* BaCa2MgSe4 [Cmcm], I substituting for Se (next to 4 Ca), 1 in 16: MS-PBEl (remark: doubtful: it includes the strain energy of another functional's geometry) substitution energy 1.6 eV
* KCNS [Pbcm], neutral S vacancy, 32-atom cell: LDA calculated width of the largest electronic gap close to E$_F$ 4.042 eV, calculated HOMO-LUMO energy gap ΔE$_{HL}$ 4.042 eV